[rev-vdW-DF2] hydroxylated α-cristobalite SiO2(101) (single silanols, 4.9 OH/nm²), band of the O-H stretch of hydrogen-bonded OH bonded to Si (the highest in wavenumber of 3 such; one mode per cell) at the reacting site after the step O-SiMe3* + Sn(NMe2)4 → O-Sn(NMe2)3* + SiMe3(NMe2) (earlier: SiMe3(NMe2) binds at O-H and loses NMe2 as HNMe2), cell area 1.6 nm² (remark: the product may have lower forms): mean length of the stretching bonds = 0.988 Å
[r²SCAN+rVV10] OH-terminated amorphous InGaZnO4 (6.9 OH nm⁻²), band of the Ga-O stretch of OH bonded to Ga (one mode per cell) at the reacting site after the step O-H* + O-AlCl2* → (O)2AlCl* + HCl (earlier: AlCl3 monomer binds at O-H and loses Cl as HCl), cell area 1.2 nm² (remark: one small patch, and a learned potential made the glass; other bonds also changed, which the equation doesn't show; the product may have lower forms): mean length of the stretching bonds = 1.789 Å, Cartesian force constant between the bond's two atoms (along the bond) = 20.1 eV/Å²
[DFT (PBEsol)] β-Si3N4(0001) surface terminated with 6.0 NH2 and 6.0 NH per nm², band of the symmetric Si-N stretch of NH bonded to two Si (mixed with the antisymmetric Si-O stretch of O bonded to C and Si; the lower in wavenumber of 2 such; one mode per cell) at the reacting site after the step N-H* + Si(nPr)(OMe)3 → N-Si(nPr)(OMe)2* + MeOH, cell area 1.5 nm² (remark: the product may have lower forms): mean length of the stretching bonds = 1.731 Å
[rev-vdW-DF2] hydroxylated alpha-Al2O3 (0001) carrying 15.3 × 10¹⁴ bridging OH/cm², band of the Al-O stretch of OH bonded to two Al and Hf (the higher in wavenumber of 2 such; one mode per cell) at the reacting site after the step O-H* + O-HfCl3* → (O)2HfCl2* + HCl (earlier: HfCl4 binds at O-H and loses Cl as HCl), cell area 1.4 nm² (remark: the product may have lower forms): mean length of the stretching bonds = 1.827 Å